DFT results

SevenNet-0 (machine-learned potential) run on ordered Mg0.5Zn0.5O in R-3m, neutral V(O), supercell size: 28 atoms, reference: pure elements finished: defect formation energy = 5.66 eV